- monoclinic KHoC2O6 (space group C2/c), (10-1)-oriented surface: r2SCAN meta-GGA surface energy 0.54 J/m2
- rhombohedral Bi8Se3 (space group R-3m), (01-15)-oriented surface: r²SCAN+rVV10 surface energy 0.49 J/m2
- cubic ordered ZnTe0.125Se0.875 (space group F-43m), (110)-oriented surface: r2SCAN meta-GGA surface energy 0.39 J/m2
- rhombohedral ZnAgLi3 (space group R3m), (20-25)-oriented surface: r2SCAN meta-GGA surface energy 0.72 J/m2